First-principles data

LiCuSbO4 (space group Imma, #74) was studied in HSE06 hybrid DFT, where its calculated VBM–CBM gap equals 3.34 eV. Within HSE06 hybrid DFT, KNaThCl6 (space group P-31c, #163) is found to have a calculated VBM–CBM gap of 6.76 eV. CsIn2Cl3 (space group Pmc21, #26) was studied in HSE06 hybrid DFT, where its calculated VBM–CBM gap equals 2.27 eV. Pd2PtTe6 (space group C2/m, #12) was studied in HSE06 hybrid DFT, where its calculated VBM–CBM gap equals 0.00 eV. CaHf15O31 (space group P1, #1) was studied in HSE06 hybrid DFT, where its calculated VBM–CBM gap equals 5.01 eV. ZnSO4 (space group Pnma) was studied in GW (G0W0@r²SCAN), where its calculated VBM–CBM gap equals 7.54 eV. Sr2ZrTiO6 (space group Fm-3m, #225) was studied in HSE06 hybrid DFT, where its calculated VBM–CBM gap equals 3.99 eV. C8H8O6Zn (space group C2/c, #15) was studied in HSE06 hybrid DFT, where its calculated VBM–CBM gap equals 4.50 eV.